We ran HSE06@PBE on a (100)-oriented surface of ordered TlAl0.5In0.5Se2 (I-42m, tetragonal) (12.0 Å thick film) and found that its valence band maximum below the vacuum level is 6.25 eV.
We ran rev-vdW-DF2 on a two-dimensional crystal of ordered W0.5Mo0.5O3 (Pm, monoclinic) (2 monolayers) (remark: doubtful) and found that its valence band maximum below the vacuum level is 7.87 eV.
When a (110)-oriented surface of aluminum arsenide (16.2 Å thick film) is calculated with PBE+D4, the valence band maximum below the vacuum level is 5.31 eV. As measured, AlAs (F-43m) has an ionisation energy of 6 eV.
When a sheet of MoSeTe (P-3m1) (4 layers) is calculated with r²SCAN, the valence band maximum below the vacuum level is 5.11 eV.
We ran DFT-LDA on the (11-20) surface of Pb2SeTe (R-3m) (4.4 Å film) and found that its valence band maximum below the vacuum level is 4.93 eV.
When the (101) surface of PtS (P42/mmc) (12.1 Å film) is calculated with HSE, the valence band maximum below the vacuum level is 6.11 eV.
When a (110)-oriented surface of yttrium scandium nitride YScN2 (P4/mmm, tetragonal) (7.0 Å thick film) is calculated with GGA-PBEsol, the valence band maximum below the vacuum level is 3.18 eV.
We ran HSE06@PBE on a two-dimensional crystal of In6Se3Te2S (Cm, monoclinic) (2 monolayers) (remark: doubtful) and found that its valence band maximum below the vacuum level is 5.63 eV.
When a (100)-oriented surface of B3NP2 (Imm2, orthorhombic) (7.5 Å thick film) is calculated with GGA-PBEsol, the valence band maximum below the vacuum level is 5.63 eV.
When a two-dimensional crystal of SnBiSbTe4 (R3m, rhombohedral) (2 monolayers) is calculated with r2SCAN+rVV10 (remark: doubtful), the valence band maximum below the vacuum level is 4.84 eV.
We ran DFT-LDA on a (100)-oriented surface of magnesium cadmium oxide Mg5CdO6 (C2/m, monoclinic) (9.2 Å thick film) and found that its valence band maximum below the vacuum level is 4.79 eV.
We ran GGA-PBE on a two-dimensional crystal of BiSbTe3 and found that its valence band maximum below the vacuum level is 5.10 eV.
When a (11-20)-oriented surface of ordered AlP0.5As0.5 (P3m1, trigonal) (11.9 Å thick film) is calculated with r²SCAN, the valence band maximum below the vacuum level is 5.77 eV.
We ran PBE0@PBE on a (100)-oriented surface of aluminum gallium phosphide AlGa2P3 (Cmc21, orthorhombic) (5.8 Å thick film) and found that its valence band maximum below the vacuum level is 6.50 eV.
We ran GGA-PBE on a (100)-oriented surface of disilicon carbide (Imm2, orthorhombic) (8.1 Å thick film) and found that its valence band maximum below the vacuum level is 5.16 eV.
We ran GGA-PBE on a two-dimensional crystal of sodium hexachloroniobate (P21/c, monoclinic) (1 ML) and found that its valence band maximum below the vacuum level is 7.64 eV.